DFT results

lanthanum yttriate [P-6m2] / vdW-DF2 / calculated max. energy gap near E_F 1.695 eV / calculated energy separation between the highest filled and lowest empty states 1.695 eV